First-principles data

DD-RSH-CAM predicts that aluminum-site manganese (Mn_Al) in ordered In0.25Al0.75P (P-43m) (chemically ordered alloy) (remark: this method missed its lab check on levels) has an E_ZPL (electron capture, initial charge 0) of 2.08 eV, a relaxation energy E_rel (electron capture, initial charge 0) of 0.14 eV, an avg. phonon energy (e⁻ capture at q = 0) of 33 meV, a S (Huang–Rhys, lower bound) for e⁻ capture at q = 0 of 4.3, a configuration-coordinate crossing-point barrier for electron capture by the 0 charge state of 6.43 eV and a luminescence band maximum for radiative capture of an electron by the defect with charge 0 of 1.93 eV.
HSE gives Be on Si's site in HfSiO4 (I41/amd) an E_ZPL (electron capture, initial charge -1) of 5.54 eV, a relaxation energy E_rel (electron capture, initial charge -1) of 1.48 eV, an avg. phonon energy (e⁻ capture at q = -1) of 64 meV, a S (Huang–Rhys, lower bound) for e⁻ capture at q = -1 of 23.3, a configuration-coordinate crossing-point barrier for electron capture by the -1 charge state of 2.78 eV and a luminescence band maximum for radiative capture of an electron by the defect with charge -1 of 4.06 eV.
r2SCAN+rVV10 with HSE06 band edges gives interstitial Ta in Al4Sb3As (P-43m) (an ordered alloy) (remark: a lower state may be missing) a zero-phonon line for hole capture in charge state +1 of 0.83 eV, a structural relaxation energy after a defect of charge +1 captures a hole of 0.10 eV and an emission FWHM at room temperature for hole capture in charge state +1 of 0.17 eV.